Computed values

Task: estimate the optB88-vdW//r2SCAN+rVV10 result for the reaction HfCpCl3 → Hf(C5H5)Cl2* + Cl* (HfCpCl3 = trichloro(cyclopentadienyl)hafnium) on bare Pt(111) (1.07 nm² cell) (remark: r2SCAN+rVV10 missed its lab check on barriers; its electronic state is in doubt).
Answer: activation barrier (from the adsorbed state) 0.21 eV and transition-state energy (relative to the separated reactants) -1.31 eV